compound  system  theory  remark  result
freestanding ZrO2 membrane with (101) faces and 6 cation layers, derived from the tetragonal P42/nmc polymorph  planes indexed in a 3.6 × 3.6 × 5.2 Å lattice, bare surfaces, 2 aluminum replacing zirconium and 1 oxygen vacancy per 45 Å² cell, dopants in the middle of the film  r2SCAN on r2SCAN+rVV10 geometries  not checked against measurements; the doped film is only metastable  solution energy (taking up corundum and giving off monoclinic ZrO2) 1.221 eV per Al; magnitude of the change on doping in the vacuum-level step 0.08 eV
freestanding HfO2 membrane with (001) faces and 6 cation layers, derived from the polar oIII polymorph (Pca2_1)  polar axis ∥ c, 1×2 cell (52 Å²), per cell: 2 OH⁻ added on the (+) face, as many H⁺ on the (−) face, 2 mid-film Hf replaced by Al, 1 O vacancy  r2SCAN on r2SCAN+rVV10 geometries  not checked against measurements; the doped film is only metastable  solution energy (taking up corundum and giving off monoclinic HfO2) 0.963 eV per Al